Computed values

SevenNet-l3i5 (machine-learned potential) gives NbV3O8 (space group Cmmm) a polycrystalline shear modulus in the Voigt-Reuss-Hill approximation of 65.14 GPa and an isotropic Young's modulus in the Voigt–Reuss–Hill (VRH) scheme of 176.8 GPa. SevenNet-0 (machine-learned potential) gives BaCuGaP2 (space group I-4m2) a polycrystalline shear modulus in the Voigt-Reuss-Hill approximation of 13.01 GPa, an isotropic Young's modulus in the Voigt–Reuss–Hill (VRH) scheme of 35.85 GPa, an elastic stiffness coefficient c11 of 96.22 GPa, an elastic stiffness coefficient c12 of 36.08 GPa, an elastic stiffness coefficient c13 of 34.68 GPa and an elastic stiffness coefficient c33 of 54.11 GPa.